## ZrTaSe2Te2 [P-3m1]
DFT-LDA results
density of states within about 0.4 eV of the Fermi energy: 0.421 states/eV per atom